DFT results

compound  case  functional  remark  result
Al replacing Hf in the TiN(001) / a-HfO2 / TiN(001) stack with 5.2 O atoms per nm² in excess  3.1 Å from the electrode's outer plane at interface 1, in the amorphous HfO2, at a site bonded to 1 N + 7 O, 8.6×10¹³ per cm²  LAK  one site in one model; the defect moves or rebonds away from this site  number of electrons donated to the metal gate by the defect, Bader partitioning -0.28; Q_Bader(Al) 2.60 e
boron interstitial in an molybdenum(110)/amorphous Al2O3/molybdenum(110) stack  1.6 Å from the outermost electrode layer at interface 1, areal density 8.9×10¹³ cm⁻²  HSE06  one site in one model  number of electrons donated to the metal gate by the defect, Bader partitioning -0.87; Q_Bader(B) -2.10 e
hydrogen interstitial in an ruthenium(0001)/amorphous Al2O3/ruthenium(0001) stack  site 9.0 Å from the electrode's outer plane (interface 2, in a-Al2O3), 10.5×10¹³ /cm²  HSE06  one site in one model; run without spin  number of electrons donated to the metal gate by the defect, Bader partitioning 0.72; distance from the H atom to its nearest bonded neighbour, O 0.990 Å; Q_Bader(H) 0.64 e
Al on Hf's site in a stack of amorphous HfO2 between TaN(001) electrodes  8.9 Å from the electrode's outer plane at interface 2, in the amorphous HfO2, at a site bonded to 6 O, 8.0×10¹³ per cm²  LAK  one site in one model; the defect moves or rebonds away from this site  number of electrons donated to the metal gate by the defect, Bader partitioning -0.04; Q_Bader(Al) 2.59 e
oxygen vacancy in TaN(001)/amorphous SiO2/TaN(001) capacitor stack with 4.0 nm⁻² of additional oxygen  2.0 Å from the terminating plane of the electrode at interface 2, local bonding 1 Si + 1 Ta, density per area 8.0×10¹³ cm⁻²  HSE06  one site in one model  number of electrons donated to the metal gate by the defect, Bader partitioning 0.27
oxygen interstitial in an platinum(111)/amorphous SiO2/platinum(111) stack  1.0 Å from the outermost electrode layer at interface 2, areal density 9.9×10¹³ cm⁻²  PBEsol  one site in one model  number of electrons donated to the metal gate by the defect, Bader partitioning -0.68; Q_Bader(O) -0.70 e
La-for-Al substitution in the TiN(001)/a-Al2O3/TiN(001) stack  3.0 Å from the outer electrode plane, interface 1, nearest neighbours 4 O, 8.6×10¹³ per cm²  LAK  one site in one model  number of electrons donated to the metal gate by the defect, Bader partitioning 0.00; Q_Bader(La) 2.13 e
F-for-O substitution in the W(110)/a-HfO2/W(110) stack (excess O: 6.2 nm⁻²)  1.6 Å from the terminating plane of the electrode at interface 1, local bonding 1 Hf + 2 W, density per area 8.8×10¹³ cm⁻²  HSE06  one site in one model  number of electrons donated to the metal gate by the defect, Bader partitioning 0.49; Q_Bader(F) -0.81 e
N substituting for O in an orthorhombic Hf0.5Zr0.5O2 stack between TiN(111) electrodes with 5.6 nm⁻² excess O  in o-Hf0.5Zr0.5O2, 4.0 Å from the electrode surface plane at interface 1, 2 Hf + 1 Zr site coordination, areal density 6.3×10¹³ cm⁻²  HSE06  one site in one model; run without spin  number of electrons donated to the metal gate by the defect, Bader partitioning -0.43; distance from the N atom to its nearest bonded neighbour, Hf 2.01 Å; Q_Bader(N) -1.72 e
O vacancy in a stack of amorphous Al2O3 sandwiched between W(110) electrodes, with an excess of 6.2 O per nm²  amorphous Al2O3 region, 3.8 Å away from the last atomic plane of the electrode at interface 1, bonded to 3×Al, 8.8×10¹³ cm⁻²  LAK  one site in one model; only metastable here; unstable Bader basins  number of electrons donated to the metal gate by the defect, Bader partitioning 0.73
an O vacancy in a stack of amorphous SiO2 between Ru(0001) electrodes with 1.1 more O per nm²  3.8 Å from the electrode's outer plane at interface 1, in the amorphous SiO2, at a site bonded to 2 Si, 10.5×10¹³ per cm²  LAK  one site in one model  number of electrons donated to the metal gate by the defect, Bader partitioning -0.03
substitutional F at the O site in amorphous HfO2 between two Pt(111) electrodes  amorphous HfO2 region, 9.0 Å away from the last atomic plane of the electrode at interface 1, bonded to 4×Hf, 9.9×10¹³ cm⁻²  r2SCAN  one site in one model  number of electrons donated to the metal gate by the defect, Bader partitioning 0.44; Q_Bader(F) -0.82 e; distance from the F atom to its nearest bonded neighbour, Hf 2.23 Å
V_O in a TiN(001)/a-ZrO2/TiN(001) stack  amorphous ZrO2 region, 9.4 Å away from the last atomic plane of the electrode at interface 2, bonded to 4×Zr, 8.6×10¹³ cm⁻²  r2SCAN  one site in one model  number of electrons donated to the metal gate by the defect, Bader partitioning 0.23; shortest distance between Zr atoms across the vacancy 3.17 Å
Ti on Si's site in a stack of amorphous SiO2 between TiN(001) electrodes with 1.7 more O per nm²  2.1 Å from the electrode's outer plane at interface 1, at a site bonded to 1 N + 3 O, 8.6×10¹³ per cm²  PBEsol  one site in one model  number of electrons donated to the metal gate by the defect, Bader partitioning -0.51; Q_Bader(Ti) 2.00 e
interstitial N in the stack W(110)/amorphous SiO2/W(110), with 1.8 additional O/nm²  1.3 Å from the outermost electrode layer at interface 1, areal density 8.8×10¹³ cm⁻²  HSE06  one site in one model  number of electrons donated to the metal gate by the defect, Bader partitioning -0.53; Q_Bader(N) -1.76 e
Si on Hf's site in a stack of monoclinic HfO2(001) between Ti3AlC(001) electrodes  2.9 Å from the outer electrode plane, interface 1, nearest neighbours 6 O, 7.5×10¹³ per cm²  PBEsol  one site in one model  number of electrons donated to the metal gate by the defect, Bader partitioning 0.10; Q_Bader(Si) 3.21 e
O vacancy in a stack of orthorhombic Hf0.5Zr0.5O2 between W(001) electrodes  in o-Hf0.5Zr0.5O2, 6.5 Å from the electrode surface plane at interface 2, 2 Hf + 1 Zr site coordination, areal density 7.5×10¹³ cm⁻²  LAK  one site in one model  number of electrons donated to the metal gate by the defect, Bader partitioning 0.59
C on O's site in a stack of monoclinic HfO2(001) between TaC(001) electrodes  1.3 Å from the terminating plane of the electrode at interface 1, local bonding 2 Hf + 1 Ta, density per area 7.5×10¹³ cm⁻²  LAK  one site in one model; the defect moves or rebonds away from this site  number of electrons donated to the metal gate by the defect, Bader partitioning -0.18; Q_Bader(C) -1.25 e
O_i defect in a TaN(001)/a-Al2O3/TaN(001) capacitor stack with an added O areal density of 4.8 nm⁻²  1.7 Å from the outermost electrode layer at interface 1, areal density 8.0×10¹³ cm⁻²  HSE06  one site in one model  number of electrons donated to the metal gate by the defect, Bader partitioning -1.06; Q_Bader(O) -1.37 e